[vdW-DF3-opt2] Al3NPAs in P3m1, at 4 GPa: average volume per atom = 17.1 Å³ per atom
[MACE-MPA-0 (machine-learned potential)] Ti3MoIr2 in Cmmm (remark: without LO-TO splitting): top zone-centre optical mode = 241 1/cm